Within HSE06//r2SCAN+rVV10, the removal of one surface atom as SiCl3(g) on H-terminated Si(111) (one H per top Si atom) with 3.5 HCl per nm² adsorbed (1.15 nm² supercell) (remark: not checked against measurements; a rebuilt layer, which a real surface needn't reach; an upper bound) is found to have an energy of removal at the most favourable site found, using surface ligands where any are needed of 2.62 eV.